Within transition-state theory on r²SCAN+rVV10, the reaction H(g) + NH2* → NH* + H2(g) (abstraction by a radical) at a surface Si atom on 3C-SiC(001)-2×1, otherwise covered with H (next to an H-covered Si atom, in-plane cell area 1.52 nm²) (remark: this method missed its lab check on barriers; an electron probably moves on adsorption; the surface has already gained unpaired spins) is found to have a log10 of the rate constant of crossing the barrier in s⁻¹ (from the adsorbed state, 1100 °C) of 10.9, a log10 of the rate constant of crossing the barrier in s⁻¹ (from the adsorbed state, 1350 °C) of 11.4 and a log10 of the rate constant of crossing the barrier in s⁻¹ (from the adsorbed state, 1600 °C) of 11.8.

The reaction OH* + N2H4 → NHNH2* + H2O (surface group's replacement) on hexagonal wurtzite ZnO(0001) surface hydroxylated with 5.6 bridge-bonded OH per nm² (slab model with a 1.08 nm² lateral cell) was studied in transition-state theory on ωB97M-V//r²SCAN+rVV10 (remark: not checked against measurements; a more strongly bound state lies off this path; the polar slab has an unscreened field; the product isn't quite the equation's; the products lie above the transition state), where its log10 of the rate constant of crossing the barrier in s⁻¹ (from the adsorbed state, 100 °C) equals 9.6, its log10 of the rate constant of crossing the barrier in s⁻¹ (from the adsorbed state, 200 °C) equals 10.1, its log10 of the rate constant of crossing the barrier in s⁻¹ (from the adsorbed state, 300 °C) equals 10.5 and its log10 of the rate constant of crossing the barrier in s⁻¹ (from the adsorbed state, 400 °C) equals 10.8.

Within transition-state theory on rev-vdW-DF2//r²SCAN+rVV10, the etch step (*O)2Si(OH)2 + HF(g) + H2O(g) → (*O)SiF(OH)2 + *OH + H2O(g) (HF breaking the Si-O back bond, with H2O as the proton's relay) on amorphous SiO2 with 4.1 OH per nm² (at a site where one Si atom starts bonded to O at 1.60, O at 1.63, O at 1.64, O at 1.64 Å, 1.45 nm² cell) (remark: r2SCAN+rVV10 missed its lab check on barriers; one patch of a glass that a learned potential made; one site of one small amorphous model; the surface is metastable, as it has a lower form) is found to have a log10 of the rate constant of crossing the barrier in s⁻¹ (from the adsorbed state, 25 °C) of -5.2, a log10 of the rate constant of crossing the barrier in s⁻¹ (from the adsorbed state, 250 °C) of 1.9 and a log10 of the rate constant of crossing the barrier in s⁻¹ (from the adsorbed state, 600 °C) of 5.7.

Within transition-state theory on HSE06-D3(BJ)//r²SCAN+rVV10 with a ωB97M-V cluster correction, the etch step (*Ge)2GeCl2 → the surface without it + GeCl2(g) (GeCl2 leaving; once the site has reacted with 1 HCl) on (2×1)-reconstructed Ge(100) surface with each dimer atom capped by a single H (simulation box with 1.28 nm² in-plane area) (remark: r2SCAN+rVV10 missed its lab check on barriers; the products lie above the transition state; the saddle may be that of another motion) is found to have a log10 of the rate constant of crossing the barrier in s⁻¹ (25 °C) of -23.3, a log10 of the rate constant of crossing the barrier in s⁻¹ (250 °C) of -6.9 and a log10 of the rate constant of crossing the barrier in s⁻¹ (600 °C) of 1.8.

The etch step (*N)2(*NH)Si(NH2) + HF(g) + H2O(g) → (*N)2SiF(NH2)···*NH2 + H2O(g) (HF adding across the Si-N back bond (to *NH), with H2O as the proton's relay) on β-Si$_3$N$_4$(0001) surface with 6.0 NH$_2$ and 6.0 NH groups per nm² (periodic surface cell, 1.50 nm² in area) was studied in transition-state theory on r²SCAN+rVV10 (remark: this method missed its lab check on barriers; a lower path may exist; the products lie above the transition state), where its log10 of the rate constant of crossing the barrier in s⁻¹ (from the adsorbed state, 25 °C) equals -11.0, its log10 of the rate constant of crossing the barrier in s⁻¹ (from the adsorbed state, 250 °C) equals -1.0 and its log10 of the rate constant of crossing the barrier in s⁻¹ (from the adsorbed state, 600 °C) equals 4.2.

Within transition-state theory on rev-vdW-DF2//r²SCAN+rVV10, the reaction O-H* + Al2Me6 → O-Al2Me5* + CH4 (first ligand exchange) on α-Al$_2$O$_3$(0001) hydroxylated to 15.3 bridging OH/nm² (simulation box cross-sectional area: 1.37 nm2) (remark: r2SCAN+rVV10 missed its lab check on barriers; a lower path may exist) is found to have a log10 of the rate constant of crossing the barrier in s⁻¹ (from the adsorbed state, 100 °C) of 3.8, a log10 of the rate constant of crossing the barrier in s⁻¹ (from the adsorbed state, 200 °C) of 5.8, a log10 of the rate constant of crossing the barrier in s⁻¹ (from the adsorbed state, 300 °C) of 7.1 and a log10 of the rate constant of crossing the barrier in s⁻¹ (from the adsorbed state, 400 °C) of 8.0.

The etch step (*GeH)(*Si)2Si(OH) + HF(g) + HF(g) → (*Si)2SiF(OH) + *GeH2 + HF(g) (HF breaking the Si-Ge dimer bond, with a second HF as the proton's relay) on Si0.5Ge0.5(100), with OH on each dimer's Si and H on its Ge, on alternate sides of the row (at the Si that starts bonded to O at 1.66, Si at 2.35, Si at 2.36 and Ge at 2.47 Å, whose 2.47 Å bond breaks, 1.22 nm² cell) was studied in transition-state theory on r²SCAN+rVV10 (remark: this method missed its lab check on barriers; a higher saddle may lie on the way; one random arrangement of the alloy), where its log10 of the rate constant of crossing the barrier in s⁻¹ (from the adsorbed state, 25 °C) equals -11.4, its log10 of the rate constant of crossing the barrier in s⁻¹ (from the adsorbed state, 250 °C) equals -1.1 and its log10 of the rate constant of crossing the barrier in s⁻¹ (from the adsorbed state, 600 °C) equals 4.4.

Within transition-state theory on rev-vdW-DF2//r²SCAN+rVV10, the reaction Si-H* + TaF5 → Si-TaF4* + HF (ligand exchange on a hydrogen-ended surface) on Si(100)-(2×1), with one H on each dimer atom (1.18 nm² cell) (remark: not checked against measurements) is found to have a log10 of the rate constant of crossing the barrier in s⁻¹ (from the adsorbed state, 300 °C) of -0.7 and a log10 of the rate constant of crossing the barrier in s⁻¹ (from the adsorbed state, 400 °C) of 1.3.